First-principles data

1. YMnFeSi2 in F222, I-4m2 order: optPBE-vdW magnetic moment per atom 0.54 Bohr magnetons per atom
2. L12 Fe3Ga, uniaxial strain ∥ [111]: -0.75%: WC magnetic moment per atom 1.66 Bohr magnetons per atom
3. wurtzite MnTe, (10-10)-plane biaxial strain: +1%: LAK (remark: not the ground state) magnetic moment per atom 2.50 Bohr magnetons per atom
4. Ni2Mo3O8 in P63mc, No. 186, (0001)-plane biaxial strain: +1%: r2SCAN (remark: doubtful: this method may have relaxed the cell to another structure than the given one) magnetic moment per atom 0.31 Bohr magnetons per atom